formula, space group, theory, formation energy [eV per atom], experimental value
NaPdH, P4/mmm, PBEsol, -0.17, -
NaCu2NbS4, "Ama2, orthorhombic", r2SCAN, -0.89, -
GaMo3Te3, "P6_3/m, hexagonal", r²SCAN+rVV10, -0.21, -
RuGaSb, "F-43m, cubic", PBEsol, -0.07, -
ArCs2PdBr6, "Fm-3m, cubic", r²SCAN+rVV10, -1.02, -
Hf2Ti2Cu, I4/mmm, r²SCAN+rVV10, -0.02, -
antiperovskite Ti3TlC, -, r2SCAN, -0.53, -
NaAlH4, P-6, r2SCAN, -0.17, "NaAlH4 (I41/a): formation enthalpy = -27 kcal/mol (298 K, crystalline)"
LiVO3, "R-3c, rhombohedral", r2SCAN, -2.39, -
TlSbS2, "P2_1/m, monoclinic", r²SCAN+rVV10, -0.40, -
Ba2ZrTeO6, "R3m, rhombohedral", r2SCAN, -2.70, -
NaSCN, "Pca2_1, orthorhombic", PBEsol, -0.31, "NaSCN (Pnma): formation enthalpy = -175 kJ/mol, or -0.453 eV/atom (298 K)"
Ba3SeS2, P-3m1, HSE06, -2.30, -
LiZn5, "Cmmm, orthorhombic", r2SCAN, -0.09, -
BeS, "Pm-3n, cubic", r2SCAN, -1.03, "BeS (zincblende, F-43m): formation enthalpy = -56 kcal/mol (298.15 K, solution calorimetry)"
RbLi3TiSe4, "P-43m, cubic", r²SCAN+rVV10, -1.37, -